Calculations on an O atom (bonded to 2 In, 1 Ga and 1 Zn; 2.89 Å from the defect) at interstitial H (charge -1; as H on metal; nearest metals Ga at 1.8 Å, In at 1.9 Å, Ga at 2.7 Å, Zn at 3.0 Å and In at 3.1 Å) in InGaZnO₄ in the amorphous phase with r²SCAN (remark: not checked against measurements; a learned potential made the glass; usually not the lowest form at this charge; without the cell's charged background, about 0.2 eV higher per unit of positive charge; with the core hole its sign may differ) yield an initial-state chemical shift of the O 1s binding energy from its mean in the defect-free film of 0.01 eV and a ΔEB(O 1s, initial state) with respect to the same site in the defect-free cell of 0.02 eV. With r²SCAN, we obtain for osmium replacing silicon (Os_{Si}) in α-quartz SiO₂ (μ_tot(q = +1) = 1 μB, μ_tot(q = 0) = 0 μB) (remark: the spin is unsure; from an extrapolated curve; such barriers missed their lab check, and real ones can be far lower) a classical hole-capture energy barrier from the crossing of the configuration-coordinate curves, initial charge 0 of 0.63 eV. With RPBE, we obtain for H₂O on clean Ru(101̄0) (molecularly adsorbed at 1.09 per nm²) (remark: the same calculation in r2SCAN+rVV10 missed its lab check) an adsorption energy, defined as E(adsorbate/surface) − E(surface) − E(free adsorbate) of -0.34 eV. Calculations on the reaction Hf(NH2)Cl3* → HfCl3* + NH2* on Hf/N-terminated HfN(100) with harmonic transition-state theory on RPBE//rev-vdW-DF2 (remark: the program warned about an electronic state) yield a log10(k1/s⁻¹), forward step, T = 200 °C of -3.4, a log10(k1/s⁻¹), forward step, T = 300 °C of -0.5, a log10(k1/s⁻¹), forward step, T = 400 °C of 1.5 and a common logarithm of the rate constant of the back reaction in s⁻¹ per site, at 300 °C and unit coverages of 10.6. With LAK on r²SCAN geometries, we obtain for an O atom (bonded to 3 Ga; 3.54 Å from the defect) at an O vacancy (charge 0; the missing O was bonded to 3 Ga; nearest metals Ga at 1.4 Å, Ga at 1.5 Å, Ga at 2.3 Å, Ga at 2.7 Å and Ga at 3.4 Å) in amorphous In-Ga-O with In:Ga = 1:5 (remark: such values missed their lab check; a learned potential made the glass; includes a lasting rearrangement of the glass) a ¹⁷O quadrupole coupling C_Q (eQV_zz/h) of 5.82 MHz. Calculations on interstitial H in monoclinic HfO2 (P21/c) (charge 0, spin 1/2, about C1 symmetry, nucleus: O with 4 Hf at 2.14 to 2.26 Å, 2.47 Å from the atom with the most spin) with PBEsol on HSE06 geometries (remark: this charge is never the stable one; the sign means little, as η is near 1) yield a nuclear quadrupole coupling constant of ¹⁷O of 0.65 MHz. Calculations on an O atom (bonded to 1 In and 2 Ga; 1.83 Å from the defect) at interstitial H (charge -1; as a hydroxyl; nearest metals In at 2.7 Å, In at 2.7 Å, In at 2.7 Å, Ga at 2.8 Å and In at 3.2 Å) in amorphous In-Ga-O with In:Ga = 3:1 with r²SCAN (remark: such values missed their lab check; a learned potential made the glass; metals trap two of the electrons, and in HSE06 such forms are almost never as stable as charge +1; includes a lasting rearrangement of the glass) yield a ¹⁷O quadrupole coupling C_Q (eQV_zz/h) of 4.16 MHz and an asymmetry parameter of the nuclear quadrupole interaction of 0.54. With r²SCAN on r²SCAN+rVV10 geometries, we obtain for a surface Mo atom (bonded to 10 Mo, and to 2 C of the adsorbate; level with the adsorbate-free surface's top heavy atom; one of 2 alike) beside intact adsorbed 3-hexyne on clean Mo(110) (at a coverage of 0.89/nm²) a ground-state Bader charge of Mo of 0.28 e and a Bader charge on core-ionised Mo, counting the hole's positive charge of -0.17 e. Calculations on a struck Si lattice atom in Si (Fd3̄m, cubic) (struck atom bonded to 4 Si, 20.6 eV transferred, single event, 144 atoms per cell, 0 K, initial momentum along [0.72 1 0.27], 24° off the direction to a bonded atom, Si lying 2.1 Å downrange at a lateral offset of 1.0 Å) with r²SCAN molecular dynamics yield an elapsed time t at peak PE of 100.5 fs, a PKA displacement at the potential energy maximum of 2.67 Å and a minimum Si–Si distance reached in the cell of 1.63 Å. With HSE06 on r²SCAN+rVV10 geometries, we obtain for w-AlN:B with B at 4.17% of cation sites ((0001) film biaxially strained by -3%, one Al₄₆B₂N₄₈ SQS, P reversal in 48 f.u., lowest path found, path unconstrained) (remark: not checked against measurements) a transition-state energy for polarization switching, relative to the initial polar state of 94.4 meV per formula unit.